First-principles data

According to r²SCAN on HSE06 geometries, the (Sn_Ga + Va_Ga) complex in GaAs (charge -1, spin 1/2, about C1 symmetry, nucleus: As with 4 Ga at 2.45 to 2.48 Å, 4.09 Å from the atom with the most spin) (remark: probably depends on the cell's size; sensitive to the k-mesh) has a C_Q(⁷⁵As) of 12.1 MHz and a Voronoi atomic spin population ρ of 0.044 electrons.